First-principles data

## Sc$_{2}$PdGa$_{3}$(10-10) surface [P6$_{3}$/mmc, #194], 9.1 Å film
r2SCAN meta-GGA results
E$_{vac}$ − E$_{F}$: 3.44 eV